First-principles data

Ca/Zr co-doped zinc-blende AlN (25% Ca and 25% Zr, as fractions of cation sites), fully relaxed, single Al$_{24}$Ca$_{12}$Zr$_{12}$N$_{48}$ SQS
functional: r2SCAN+rVV10
effective coordination number of N: 3.3
mean bond length of N: 1.987 Å

wurtzite Al$_{0.67}$Sc$_{0.33}$N with 8.33% B on the cation sublattice, (0001) film, equibiaxial strain +1%, one SQS realization, cell contents Al$_{28}$Sc$_{16}$B$_4$N$_{48}$
functional: r2SCAN+rVV10
effective coordination number of N: 3.2
mean bond length of N: 1.850 Å